Within r²SCAN, KNa₂PbF₈ in P2/m is found to have an average atomic basin volume of potassium from Bader analysis of 20.2 Å3, an average atomic basin volume of sodium from Bader analysis of 8.5 Å3, an average atomic basin volume of lead from Bader analysis of 13.0 Å3 and an average atomic basin volume of fluorine from Bader analysis of 17.3 Å3.

Within r2SCAN+rVV10 shifted to the HSE06 gap, Fr₂PdH₄ in P4₂/mnm is found to have an absorption threshold for vertical transitions at α = 1 μm⁻¹ of 4.46 eV, a calculated E_onset − Eg of 0.22 eV, an absorption threshold for vertical transitions at α = 10 μm⁻¹ of 4.55 eV, an absorption coefficient at 589 nm from direct transitions of 0.00 per μm and a η_max of an ideal 0.5 μm thick solar cell (direct transitions only) of 0.0 %.

Rb3Y3ThTe8 in R-3m was studied in r2SCAN+rVV10, where its Vzz(Rb) equals -3.11 ×10²¹ V/m², its η of the EFG at Rb equals 0.50, its absolute value of eQV_zz/h at the rubidium nucleus equals 10.0 MHz, its highest ν_NQR(Rb) equals 5.23 MHz, its Vzz(Y) equals 0.159 ×10²¹ V/m² and its η of the EFG at Y equals 0.57.

BaRhCuSb2 in P4/nmm was studied in HSE, where its calculated bandgap energy equals 0.00 eV.

Within r²SCAN, Fe₂Pd₈Te in C2/m is found to have a Fe magnetic moment of 3.51 μ_B.

NaAgMnCl6 in C2 was studied in r2SCAN+U+rVV10, where its magnetic moment per atom equals 0.00 μB per atom.

Ba₂Ag₂Zn in C2/m was studied in r²SCAN, where its C46 equals 0.7 GPa.

Within r2SCAN+rVV10, Sr₆Bi₂SbN in P2₁/c is found to have a Sb 5p orbital occupancy per atom of 5.0, a normalized first moment of the occupied Sb 5p projected density of states about the VBM of -0.88 eV, a N 2p orbital occupancy per atom of 4.9 and a normalized first moment of the occupied N 2p projected density of states about the VBM of -1.33 eV.